formula, symmetry, functional, energy separation between the two highest valence bands [eV]
Zr₂CoIrAs₂, Pm, r²SCAN, 0.00